Relaxed structures from a DFT study of interstitial O near the interface of amorphous HfO2 on amorphous InGa3Zn2O8

They can include metastable forms and reference structures, such as a clean host or a free molecule. Learned potentials proposed many of the starting structures, and made any amorphous part.

A periodic cell (Ga60Hf80In20O321Zn40, charge +1, net moment 1 μB), relaxed in HSE06:
521
Lattice="11 11 0 -11 11 0 0 0 25.96" pbc="T T T"
O -4.749 8.426 0.003
O 6.282 8.387 0.018
Ga 0.849 4.858 0.158
Ga 0.857 15.872 0.173
O 0.62 1.353 0.387
O 0.633 12.342 0.38
Ga -9.208 9.373 0.553
Ga 1.797 9.361 0.557
O 4.512 5.749 0.724
O -6.723 10.998 0.654
O 4.292 10.976 0.666
O 4.492 16.769 0.724
O 0.532 19.057 0.817
O -0.729 5.854 0.925
O 0.46 8.112 0.856
O -7.574 8.471 0.91
O 3.43 8.455 0.901
O -0.745 16.856 0.946
Zn -6.242 12.898 0.977
Zn 4.753 12.886 0.981
In -1.255 2.444 1.099
In -1.244 13.421 1.1
O -3.275 9.95 1.296
O 7.686 9.984 1.311
O 1.818 5.508 1.647
O -3.83 5.852 1.692
Zn -3.705 11.836 1.694
Zn 7.278 11.863 1.719
O 1.813 16.509 1.669
O -3.82 16.852 1.711
Zn -3.936 7.973 1.763
Zn 7.065 7.96 1.795
In -1.21 9.783 1.825
In 9.749 9.83 1.852
O -10 10.373 1.94
O 1.046 10.368 1.951
Zn 5.689 15.58 2.032
Ga -6.517 9.77 2.075
Ga 4.489 9.762 2.101
Ga -9.612 12.298 2.134
Ga 1.399 12.272 2.137
O -4.792 13.61 2.141
O 6.213 13.614 2.127
Zn -5.303 15.572 2.078
O -7.864 13.03 2.165
O 3.146 13.007 2.181
Ga 0.508 6.768 2.253
Ga 0.498 17.775 2.268
O -1.986 18.801 2.347
O 0.576 3.03 2.4
In 3.463 6.749 2.439
O -2.006 7.759 2.355
O 0.592 14.002 2.403
In 3.453 17.757 2.442
O -2.091 3.746 2.538
Ga -2.114 5.635 2.52
O -1.649 11.835 2.472
O 9.32 11.88 2.494
O -2.099 14.712 2.534
Ga -2.105 16.596 2.526
Zn 2.6 3.84 2.7
Zn 2.6 14.829 2.677
O -5.787 8.074 2.84
O 5.2 8.06 2.87
O -5.227 11.031 2.958
O 5.762 11.041 3.009
O 1.728 7.832 3.135
O 1.699 18.855 3.156
O 4.226 15.86 3.335
O 4.214 4.899 3.368
O -7.679 10.181 3.449
O -0.41 5.8 3.542
O 3.334 10.145 3.485
O -0.411 16.772 3.542
Zn -3.448 13.869 3.603
Zn 7.533 13.929 3.58
Ga 1.506 9.629 3.738
Ga -9.514 9.673 3.712
Zn -6.935 12.014 3.672
Zn 4.038 11.992 3.697
Ga 0.137 4.069 3.892
Ga 0.157 15.049 3.891
O -0.7 9.599 3.975
O -0.732 20.646 3.992
O 1.165 11.712 4.091
O -9.851 11.762 4.074
O -2.812 6.019 4.307
O -2.815 17.036 4.29
Ga -4.265 10.613 4.442
In -1.954 7.927 4.5
Ga 6.719 10.616 4.496
In -0.921 11.751 4.503
In 10.065 11.789 4.529
In -1.976 18.95 4.494
O 1.876 4.26 4.574
O 1.892 15.268 4.559
Ga -5.541 7.838 4.679
Ga 5.412 7.837 4.726
O 7.062 8.848 4.687
O -3.907 8.853 4.671
O 3.507 17.856 4.794
O 3.465 6.865 4.905
O -2.981 11.899 4.949
O 8.021 11.879 5.008
O -0.767 13.914 5.008
O -0.762 2.962 5.056
O -4.363 14.541 5.101
O 6.63 14.532 5.107
Ga 3.484 16.006 5.121
Ga 3.455 5.016 5.168
O -7.3 13.02 5.209
O 3.69 12.907 5.291
Ga -3.775 5.166 5.571
O 1.599 9.254 5.6
Ga -3.77 16.176 5.555
O 1.592 20.305 5.559
O -5.1 6.409 5.708
O 5.899 6.405 5.728
O -5.171 11.198 5.934
O 5.857 11.166 6.032
In 1.913 12.171 6.017
In -9.078 12.326 5.965
Ga 2.745 19.002 5.979
Ga 2.749 7.981 6.156
Zn 5.096 13.834 6.154
Zn -5.904 13.878 6.162
O -6.452 8.657 6.288
O 4.562 8.638 6.377
O -1.292 18.879 6.45
O -1.31 7.872 6.476
O -0.203 0.319 6.583
O -0.209 11.278 6.572
Zn -0.005 9.278 6.696
Zn -0.009 20.308 6.664
Ga -0.55 3.378 6.828
O 4.077 4.482 6.849
Ga -3.597 12.021 6.752
Ga 7.434 12.017 6.805
Ga -0.562 14.324 6.777
O 4.105 15.473 6.791
Ga -6.298 10.334 7.076
Ga 4.731 10.308 7.169
O -0.522 16.087 7.198
O 1.08 2.657 7.317
O -0.473 5.124 7.335
O -3.071 5.171 7.302
O -7.978 11.064 7.312
O 1.068 13.606 7.269
O -3.092 16.173 7.296
Zn -5.365 7.218 7.39
Zn 5.673 7.184 7.436
O 3.012 10.944 7.418
O 2.044 18.311 7.52
O -1.893 2.305 7.615
Ga -1.871 6.57 7.641
O -4.688 13.258 7.574
O -1.908 13.279 7.577
O 6.33 13.27 7.588
Ga -1.887 17.587 7.62
O 2.043 7.386 7.743
O -2.72 10.704 7.779
O 8.304 10.712 7.864
Zn 0.937 16.803 8.05
Ga -1.125 11.592 8.197
Ga 9.909 11.62 8.22
Zn 0.928 5.854 8.312
O -3.672 7.624 8.295
O 7.413 7.605 8.28
O -5.231 10.386 8.56
In -3.308 14.546 8.649
O 0.414 20.75 8.649
In -3.31 3.563 8.695
O 0.372 9.76 8.692
O 5.776 10.328 8.673
Ga 4.205 15.578 8.706
Ga 4.249 4.61 8.78
Ga -8.829 10.363 8.79
O -6.463 6.598 8.864
O 4.563 6.581 8.907
Ga -3.619 9.399 8.874
Ga 7.496 9.353 8.937
Ga 2.178 10.247 8.918
Zn 1.814 2.624 9.03
Zn 1.8 13.495 8.967
Zn -5.52 12.403 9.208
Zn 5.494 12.483 9.204
O -7.182 13.817 9.2
O 3.774 13.785 9.153
O -0.766 17.842 9.182
Ga 2.851 18.347 9.212
O -0.848 6.883 9.256
O -7.532 9.15 9.281
O 2.359 16.32 9.351
Ga 2.864 7.325 9.481
O 5.983 15.581 9.539
O 2.364 5.414 9.624
O 3.472 9.113 9.57
O -4.943 15.577 9.601
O -8.992 11.752 9.947
Ga -0.328 8.657 10.046
O 1.972 11.699 9.995
O -1.134 11.929 10.032
O -2.144 9.302 10.149
O 9.905 11.924 10.055
O -3.84 12.996 10.076
O 7.204 12.989 10.104
Ga -0.173 19.633 10.059
In -4.707 6.593 10.168
In 6.352 6.587 10.223
O 9.02 9.212 10.232
O -2.084 15.111 10.429
O -2.185 4.145 10.488
O 6.463 8.78 10.535
O 1.49 18.695 10.451
O 1.335 7.817 10.615
O -4.735 8.806 10.587
Ga 4.884 9.85 10.645
O 0.99 14.065 10.642
Ga -1.394 16.823 10.636
O 1.035 3.106 10.721
Ga -1.493 5.851 10.726
Ga -6.365 9.74 10.663
O -6.163 11.541 10.848
O 4.865 11.674 10.819
Ga -2.725 11.884 11.02
Ga 1.763 15.704 11.049
Zn -10.477 11.438 11.107
Zn 0.458 11.399 11.107
Ga 8.322 11.871 11.056
O -2.917 6.844 11.193
In -7.63 12.919 11.232
In 3.335 12.946 11.214
O -2.81 17.764 11.223
Ga 1.791 4.718 11.399
Zn -3.782 14.467 11.487
Zn 7.186 14.412 11.57
O 3.409 15.035 11.602
O 0.111 16.384 11.629
O 3.479 3.946 11.719
O -0.04 5.326 11.697
Ga -3.131 8.796 11.698
O 5.018 6.634 11.822
Ga 7.96 8.714 11.766
O 0.412 20.556 11.771
O -5.872 6.61 11.913
O 0.043 9.563 11.855
In -0.752 3.113 12.05
In -0.756 14.091 11.991
O -7.407 9.146 12.107
O -3.352 10.661 12.239
Ga 1.879 19.272 12.234
O 4.464 9.344 12.347
O 7.753 10.599 12.261
Ga 4.654 5.031 12.516
Ga 1.142 8.002 12.498
O -2.676 13.085 12.481
O 8.328 13.061 12.526
Ga 4.567 16.021 12.545
O -0.034 1.219 12.795
O -0.04 12.253 12.781
O 2.116 6.289 12.858
O 2.798 11.939 12.924
O 6.069 15.028 12.917
O -4.806 15.115 12.883
O 2.239 17.476 12.918
O -8.133 11.96 12.989
O -0.25 18.426 13.121
Zn 5.578 8.018 13.165
O 1.226 3.677 13.293
O 1.317 14.642 13.331
O -0.387 7.383 13.427
Zn -5.082 7.577 13.354
O 7.475 8.072 13.411
O -3.332 8.218 13.414
Zn -0.64 10.41 13.464
Zn -0.505 21.294 13.478
Zn 3.449 10.205 13.619
Zn -7.555 10.2 13.704
O -1.216 15.236 13.694
O -1.326 4.21 13.802
Hf 0.459 16.431 13.794
Hf 0.257 5.49 13.874
O -0.95 19.232 13.857
Hf 1.501 1.892 14.105
O 2.087 8.608 14.072
Hf -3.605 11.819 14.083
Hf 7.426 11.769 14.121
Hf 1.503 12.848 14.123
O 2.035 19.641 14.245
O 4.354 5.242 14.385
O 4.357 16.29 14.407
Zn -2.002 7.444 14.61
Hf 3.159 6.892 14.734
O -2.073 10.703 14.73
O 8.966 10.706 14.749
O 5.696 13.003 14.738
O -5.286 13.069 14.685
Zn -2.625 17.904 14.667
Hf 3.191 17.971 14.785
O -6.065 8.039 14.899
O 4.886 7.931 14.99
Hf 5.784 15.004 15.03
Hf -5.114 15.065 14.963
O -10.385 10.927 15.084
O 0.563 10.907 15.075
O 6.115 10.598 15.281
O -4.883 10.654 15.251
O -2.572 13.16 15.31
O -3.465 16.114 15.287
O 1.662 5.624 15.393
O 8.417 13.135 15.36
O 1.752 16.604 15.382
O -3.633 5.046 15.548
O 3.306 10.55 15.518
O -8.064 13.399 15.511
O 2.925 13.357 15.529
O -0.784 16.929 15.456
O -0.902 5.931 15.627
O -7.643 10.57 15.582
O 0.251 2.356 15.679
O 0.194 13.367 15.659
Hf -1.68 15.023 15.741
Hf -1.813 4.045 15.825
Hf -1.095 11.879 16.105
Hf 9.941 11.881 16.105
Hf 4.591 11.972 16.129
Hf -6.412 12.055 16.102
O -3.055 7.905 16.18
Hf -9.469 9.487 16.195
Hf 1.567 9.476 16.151
O -3.188 18.69 16.348
Hf -4.824 8.916 16.455
Hf 6.119 8.867 16.469
O 2.646 7.673 16.609
O -0.036 8.138 16.694
O 2.666 18.675 16.659
O -0.022 19.102 16.724
O -5.403 15.041 16.96
O 5.412 14.966 17.008
Hf 1.802 3.043 17.136
O -0.038 4.15 17.128
Hf 0.684 6.231 17.099
O 0.002 15.18 17.092
Hf 0.72 17.225 17.054
Hf 1.814 14.027 17.154
O -5.531 7.214 17.496
O -0.879 10.427 17.505
O 10.19 10.39 17.472
O 5.405 7.218 17.592
O 5.93 12.223 17.619
O -5.053 12.251 17.592
O -2.509 15.417 17.57
O -2.563 4.295 17.709
Hf -4.151 5.645 17.782
Hf -1.868 8.525 17.763
Hf -4.117 16.745 17.81
Hf -1.859 19.51 17.757
O -1.489 1.835 17.893
O 4.936 9.741 17.935
O 7.513 9.749 17.852
O -3.492 9.757 17.876
O -8.771 10.081 17.92
O 2.179 10.095 17.882
O -1.513 12.909 17.861
O 3.486 12.924 17.91
O -7.464 12.99 17.885
O 2.186 4.871 18.024
O -6.016 9.727 17.976
O 2.202 15.849 18.031
O 1.078 1.747 18.466
Hf -7.321 8.132 18.463
Hf 3.634 8.111 18.454
O 1.016 12.76 18.482
O -2.777 6.87 18.687
Hf -5.677 13.923 18.756
Hf 5.269 13.868 18.791
O -2.762 17.92 18.779
Hf -0.968 3.655 18.928
O -0.26 5.789 18.931
Hf -0.978 14.723 18.888
O -0.245 16.837 18.892
O 1.62 7.541 18.997
O 1.665 18.568 19.03
Hf -4.593 10.986 19.214
Hf 6.403 10.965 19.221
Hf 10.073 11.401 19.246
Hf -0.925 11.492 19.234
Hf -8.297 11.546 19.293
Hf 2.664 11.518 19.318
O 6.077 15.789 19.4
O -4.941 15.876 19.378
O -0.864 19.526 19.545
O -0.887 8.446 19.561
O 3.791 6.503 19.705
O 3.838 17.488 19.67
O 6.899 13.112 19.799
O -4.071 13.17 19.777
Hf 1.754 5.643 19.934
Hf 1.772 16.67 19.916
O 4.613 11.948 19.992
O -6.348 11.966 19.971
O -7.728 9.458 20.123
O 3.242 9.457 20.097
O -2.625 10.85 20.108
O 0.762 10.809 20.149
O 8.35 10.82 20.114
O -10.199 10.84 20.178
O -2.194 15.584 20.207
O 0.733 3.887 20.296
O -2.154 4.53 20.293
O 0.699 14.94 20.287
O -1.095 2.064 20.436
O -1.147 13.147 20.447
O -6.746 14.471 20.416
O 4.212 14.464 20.44
Hf -1.557 6.517 20.453
Hf 0.933 8.798 20.535
Hf -1.532 17.543 20.462
Hf 0.98 19.824 20.538
O -4.844 9.789 20.921
O 6.138 9.775 20.94
O -8.601 12.644 21.1
O 2.334 12.659 21.106
Hf 4.731 5.356 21.169
Hf 4.72 16.356 21.178
O 0.391 6.803 21.285
O -2.942 7.716 21.332
Hf -3.375 14.292 21.3
Hf 7.545 14.296 21.29
O 0.407 17.84 21.275
O -2.915 18.727 21.358
Hf 0.582 2.271 21.515
Hf 0.538 13.353 21.541
O 2.643 16.619 21.737
O 2.64 5.587 21.753
Hf -2.895 9.662 21.795
Hf 8.097 9.666 21.823
Hf -6.613 9.086 21.873
Hf 4.363 9.069 21.865
O -0.712 9.493 21.936
O -0.727 20.527 21.936
O -4.394 4.946 21.98
O -5.718 7.213 22.01
O 5.297 7.208 22.012
Hf -6.76 13.036 21.978
Hf 4.188 13.029 21.997
O -4.369 15.932 21.961
O 2.281 8.444 22.137
O 2.283 19.47 22.163
O -1.875 16.702 22.444
O -1.896 5.741 22.506
O -6.744 11.001 22.527
O 4.203 10.983 22.524
O -4.748 13.167 22.498
O 6.195 13.172 22.517
O -2.327 2.811 22.899
O -2.287 13.839 22.944
O -6.753 14.984 22.887
O 4.21 14.99 22.898
Hf -3.772 17.696 22.939
Hf -3.786 6.721 22.954
O 0.471 3.459 23.109
Hf 1.629 6.778 23.075
O 0.471 14.515 23.137
Hf 1.623 17.796 23.075
O 0.441 0.939 23.225
O 0.423 11.967 23.228
O 7.187 8.727 23.498
O -3.858 8.765 23.451
O -2.323 10.768 23.482
O 8.666 10.771 23.513
Hf -0.326 10.172 23.746
Hf -1.33 4.345 23.819
Hf -0.342 21.171 23.754
Hf -1.36 15.416 23.891
O 0.347 8.224 23.976
O 4.274 8.941 24.012
O -6.748 8.952 24.016
O -7.837 12.732 24.015
O 3.155 12.726 24.027
O 0.309 19.224 23.967
O 3.099 6.371 24.405
Hf -3.895 13.22 24.413
Hf 7.086 13.234 24.413
O 3.091 17.378 24.4
O 0.288 5.797 24.486
O -5.227 5.992 24.465
O 5.785 5.98 24.457
O 0.303 16.816 24.514
Hf -7.075 10.888 24.558
Hf 3.916 10.875 24.561
Hf 1.269 2.183 24.666
O -4.917 11.334 24.704
O 6.07 11.335 24.696
Hf 1.26 13.204 24.67
O -2.515 17.573 24.707
Hf 4.134 4.493 24.768
O -2.585 6.741 24.755
Hf 4.128 15.508 24.775
O -2.982 3.99 24.986
O -9.087 10.325 24.966
O 1.92 10.303 24.964
O -2.993 14.956 25.045
Hf -3.5 9.955 25.129
Hf 7.482 9.964 25.152
O 2.314 3.839 25.445
Hf -0.816 7.371 25.379
Hf -6.389 7.482 25.354
Hf 4.626 7.469 25.352
O -5.589 14.02 25.398
O 5.409 14.034 25.411
Hf -0.819 18.38 25.404
O -0.343 3.501 25.513
O -1.391 9.439 25.486
O -0.335 14.512 25.537
O 2.321 14.843 25.47
O -1.41 20.424 25.523
Zn -3.777 5.534 25.782
Zn -3.805 16.513 25.803
O -2.782 12.32 25.894
O 8.202 12.35 25.898
